Calculated properties

## adsorbate-free Ru(0001) against model SiOCH (methylated a-SiO2, 2.8 Si-bound CH3 and 1.4 OH per square nanometre), initial uptake of dicarbonyl(cyclopentadienyl)(ethyl)ruthenium with no inhibitor, gas-phase precursor at a pressure of 10 Pa
transition-state theory on rev-vdW-DF2//r2SCAN+rVV10 (no better than guessing on published processes) results
remark: this method missed its lab check on sticking probabilities; first steps on ideal surfaces, not a film's selectivity; one patch of a glass that a learned potential made; the slab may have a lower form; this approach missed its lab check on selectivity; uptake on Ru(0001) may be too high
log10 of the uptake rate on Ru(0001) over that on SiOCH (150 °C): 14.3
log10 of the uptake rate on Ru(0001) over that on SiOCH (250 °C): 11.8
log10 of the uptake rate on Ru(0001) over that on SiOCH (350 °C): 10.4